Computed values

B6S (#166) by the RPA on two polymorphs (on r2SCAN's orbitals) => energy above the other polymorph in the random phase approximation 36 meV/atom
ZrCo5Rh4 intermetallic (#83), double counting: fixed, bands: r2scan, kelvin: 300 by r2SCAN+DMFT at 300 K with a fixed double counting, paramagnetic => DMFT-calculated electronic gap of the paramagnet 0.0 eV, largest long-lived local moment along one axis in paramagnetic DMFT 0.56 Bohr magnetons, largest equal-time local moment along one axis in DMFT 1.62 Bohr magnetons
W4O11I2 (C2/c) by r2SCANh => calculated lowest direct bandgap 0.89 eV, calculated band gap with SOC 0.76 eV, ρ 6.56 g/cm^3, energy relative to competing phases 9 meV/atom
Mo5As4 (molybdenum arsenide) (#87) by DFT (r2SCAN) => bulk elastic modulus 162 GPa
GeTeS (#139) by r2SCAN+rVV10 => magnetization M 0.00 μB per atom
Rh2WO6 (rhodium tungsten oxide) (#136) by r2SCAN+U => shear modulus 92 GPa, modulus of elasticity 246 GPa
Pt3Se2 (platinum selenide) (#189) by r2SCAN+rVV10 => mean atomic volume 18.7 Å^3/atom
BCN (#10) by DFT (r2SCAN) => mean atomic volume 5.8 Å^3/atom
TiCF7 (#139) by r2SCAN+U+rVV10 => ΔHf -2.62 eV atom⁻¹
Au2ScRuO6 (gold scandium ruthenium oxide) (#10) by DFT (r2SCAN) => ρ 8.48 g/cm^3, energy relative to competing phases 72 meV/atom, E_coh 4.74 eV atom⁻¹, density of states at the Fermi level 0.21 per eV per atom
LiBa3Sc2GaAs2O5 (#119), light: sun, lifetime: 1, gap: G0W0, bands: semilocal by a photovoltaic cell's simulation (drift-diffusion, with G0W0's gap and AMSET on r2SCAN's bands) => PCE under solar illumination 16.3 %, Voc under sunlight 1.05 V, short-circuit current per unit incident power under solar illumination 192 mA/W, fill factor (FF) under sunlight 81 %
YCu3CrTc3O12 (#148) by r2SCAN+U => ΔHf -1.84 eV atom⁻¹
NaBi2 (C2/m) by r2SCAN+rVV10 => magnetization M 0.00 μB per atom
Fe2O(O2)2 (#97) by r2SCAN+U => magnetization M 0.00 μB per atom
Au2S (Cmce), no spin by r2SCAN+rVV10 => ΔHf -0.04 eV atom⁻¹
MnGaSi (manganese gallium silicide) (#62) by DFT (r2SCAN) => ρ 7.01 g/cm^3, energy relative to competing phases 178 meV/atom, E_coh 3.62 eV atom⁻¹
MnFe2Pd (Immm), (110) surface by DFT (r2SCAN) => specific surface energy 1.99 J m⁻²
Mg2TiNbO5N (#1) by hybrid DFT (HSE06) => calculated lowest direct bandgap 4.12 eV, calculated band gap with SOC 4.12 eV
Ca4Ru3VO14 (calcium ruthenium vanadium oxide) (#5) by r2SCAN+U => bulk elastic modulus 156 GPa
NaF3 (sodium fluoride) (#166) by DFT (r2SCAN) => magnetization M 0.00 μB per atom
Cu3CdAs4 (copper cadmium arsenide) (#121), (211) surface by r2SCAN+rVV10 (remark: perhaps lowered by a distortion) => specific surface energy 0.17 J m⁻²
Gd2VO5 (gadolinium vanadium oxide) (#11) by r2SCAN+U => highest magnetic moment on any atom 6.86 Bohr magnetons, net magnetization 0.00 T, E(lowest non-FM order) − E(FM) -3 meV per magnetic atom
ScRuSn2 intermetallic (#164) by DFT (r2SCAN) => ρ 7.74 g/cm^3, energy relative to competing phases 274 meV/atom, E_coh 4.43 eV atom⁻¹, density of states at the Fermi level 0.59 per eV per atom
SrCaCrTiO6 (#86) by r2SCAN+DMFT on the frontier bands at 600 K, paramagnetic => paramagnetic band gap from DMFT on the frontier bands 1.2 eV, persistent local magnetic moment (frontier-band DMFT) 2 Bohr magnetons
In2CrTe6 (P21/c) by r2SCAN+rVV10 => highest magnetic moment on any atom 3.05 Bohr magnetons, net magnetization 0.00 T, E(lowest non-FM order) − E(FM) -70.3 meV per magnetic atom
Li4Cu5O10 (lithium copper oxide) (#12) by DFT (r2SCAN) => ΔHf -1.08 eV atom⁻¹
MgNiSi2O6 (P21/c) by r2SCAN+U => calculated lowest direct bandgap 4.72 eV
CaMn6SiO12 (#142) by r2SCAN+U => energy gain ΔE of the lowest spin order identified, collinear or noncollinear, vs. the candidate's own order 0.0 meV per magnetic atom, energy lowering due to spin noncollinearity with the structure frozen 0.0 meV per magnetic atom, stabilisation energy of non-collinear magnetic order with respect to the lowest-energy collinear order 0.0 meV per magnetic atom, E(lowest coplanar or collinear) − E(noncoplanar) 0.0 meV per magnetic atom, ΔE = E(FM) − E(lowest order, noncollinear included) 0.0 meV per magnetic atom, magnetization allowing for noncollinear spins 1.31 T
SbSiSe4 (#12) by r2SCAN+rVV10 => magnetization M 0.00 μB per atom
AgAu5Se3 (P-1) by r2SCAN+rVV10 => mean atomic volume 21.4 Å^3/atom
Ti2NbMo intermetallic (#44) by DFT (r2SCAN) => ΔHf 0.02 eV atom⁻¹
BaLaMnF7 (barium lanthanum manganese fluoride) (#14) by hybrid DFT (HSE06) (remark: the magnetic order is undecided) => highest magnetic moment on any atom 4.27 Bohr magnetons, net magnetization 0.39 T, E(lowest non-FM order) − E(FM) 0.0 meV per magnetic atom